Computed values

1. elemental bismuth-IV, uniaxial strain ∥ [001]: +3%: DFT (PBEsol) (remark: doubtful) DOS near E_F (about ±0.2 eV) 0.587 states/eV per atom, energy difference ΔE with respect to the unstrained lattice 4.630 meV atom⁻¹
2. Pt2NiAl4 [R-3m]: DFT (r2SCAN) DOS near E_F (about ±0.2 eV) 0.393 states/eV per atom, shear modulus (VRH average) 42.53 GPa, Young's modulus (Voigt–Reuss–Hill average) 117.6 GPa, elastic stiffness coefficient c11 262.7 GPa, elastic stiffness coefficient c12 137.6 GPa, elastic stiffness coefficient c13 108.3 GPa